Computed values

At the HSE06 hybrid DFT level, ScAuSnS₄ in Imma, No. 74 shows a calculated band-gap energy of 0.72 eV.
According to r2SCAN meta-GGA, the Zr₅TaZn₄(110) surface in P4/mmm, No. 123 (9.4 Å thin film) has a calculated band-gap energy of 0.00 eV.
According to HISS, the In₄NP₃(11-20) surface in P3m1, No. 156 (4.0 Å thin film) has a calculated band-gap energy of 3.01 eV.
According to DFT (PBEsol), a (010) film of VCr (around 10 Å thick, {110} surface in the parent cubic setting, substitutional Fe on the outermost Cr sites) has a calculated band-gap energy of 0.00 eV.
At the HSE06 hybrid DFT level, the (100) surface of Ca3HfZr2N6 in C2/m (21.1 Å film) shows a calculated band-gap energy of 1.44 eV.
According to r2SCAN meta-GGA, the (10-10) surface of MgSc3In2 in P-3m1 (8.6 Å film) has a calculated band-gap energy of 0.00 eV.
At the HISS level, the Pt₅Ni(10-10) surface in P-62m, No. 189 (12.2 Å thin film) shows a calculated band-gap energy of 0.00 eV.
At the r2SCAN meta-GGA level, the YPtAl(010) surface in Pnma, No. 62 (4.4 Å thin film) shows a calculated band-gap energy of 0.00 eV.
At the HISS level, Sc₄Cu₃Ag₃ in Amm2, No. 38 shows a calculated band-gap energy of 0.00 eV.
At the DFT (PBEsol) level, the IrPdZnSn(100) surface in I-4m2, No. 119 (10.3 Å thin film) shows a calculated band-gap energy of 0.00 eV.
At the HISS level, the (001) surface of ZrNiGe in Pnma (3.6 Å film) shows a calculated band-gap energy of 0.00 eV.
At the HISS level, the CuSn₂GaO₄(100) surface in C2/m, No. 12 (5.6 Å thin film) shows a calculated band-gap energy of 3.46 eV.
According to TASK, ordered Sn₀.₇₅Ge₀.₂₅O₂ in Immm, No. 71 has a calculated band-gap energy of 2.72 eV.
At the HSE06 hybrid DFT level, the MnFe₂Ga(010) surface in Immm, No. 71 (8.0 Å thin film) shows a calculated band-gap energy of 0.00 eV.
According to r2SCAN meta-GGA, ordered K₀.₅Rb₀.₅Co₂Se₂ in Cmmm, No. 65 (remark: doubtful: it relaxed to a cell whose proportions differ from the given one's by over 8%) has a calculated band-gap energy of 0.00 eV.
According to optB88-vdW, the Pd₇Au₃(110) surface in C2/m, No. 12 (7.6 Å thin film) has a calculated band-gap energy of 0.00 eV.
At the HSE06 hybrid DFT level, ordered Ti₂CGe₀.₅Sn₀.₅ in P-6m2, No. 187 shows a calculated band-gap energy of 0.00 eV.
According to DFT (PBEsol), the SrHOBr(010) surface in C2/m, No. 12 (4.2 Å thin film) has a calculated band-gap energy of 4.33 eV.
According to r²SCAN+rVV10, the AuSn(100) surface in Pnma, No. 62 (4.3 Å thin film) has a calculated band-gap energy of 0.00 eV. As measured, bulk AuSn (B8_1, P63/mmc) has a band gap of 0 eV (a metal, no gap).
According to r2SCAN meta-GGA, Ru2Pt2NiAl5 in P4/mmm has a calculated band-gap energy of 0.00 eV.
At the vdW-DF-cx level, a sheet of Ti₃Te₂ in I4/mmm, No. 139 (3 layers thick) shows a calculated band-gap energy of 0.00 eV.
At the DFT (PBEsol) level, a (100) film of Ba₂Cu₂O₃ (thickness t ≈ 13 Å (ordered-cell indices), Sr substitution at the outermost Ba sites) shows a calculated band-gap energy of 1.54 eV.
At the HSE06 hybrid DFT level, the CaIr₂Sn₂(110) surface in P4/nmm, No. 129 (6.5 Å thin film) shows a calculated band-gap energy of 0.00 eV.
According to HSEsol, a (110) film of Mg₂Sc₃Ni₂ (thickness t ≈ 11 Å (ordered-cell indices), Cd substitution at the outermost Mg sites) has a calculated band-gap energy of 0.00 eV.
According to HISS, the (110) surface of Co2Ni2GeSi3 in Fmm2 (6.6 Å film) has a calculated band-gap energy of 0.00 eV.
According to r2SCAN meta-GGA, the TiTa₄Mo₅(110) surface in P4/mmm, No. 123 (9.0 Å thin film) has a calculated band-gap energy of 0.00 eV.
According to HSE06 hybrid DFT, the Cs₂KI₃(11-20) surface in P-3m1, No. 164 (10.5 Å thin film) has a calculated band-gap energy of 4.42 eV.
According to v2-sregTM, MgSc2Ir in Fm-3m has a calculated band-gap energy of 0.00 eV.
At the HSE06+D3 level, SnP₂O₆F₂ in P-3, No. 147 shows a calculated band-gap energy of 6.66 eV.
At the HSE06 hybrid DFT level, LuCuAs₂ in P4/nmm, No. 129 shows a calculated band-gap energy of 0.00 eV.
According to r2SCAN meta-GGA, CoTeO₃ in Pnma, No. 62 (remark: not the ground state) has a calculated band-gap energy of 1.43 eV.
At the HSE06 hybrid DFT level, Ta₄Nb₃W₃ in Amm2, No. 38 shows a calculated band-gap energy of 0.00 eV.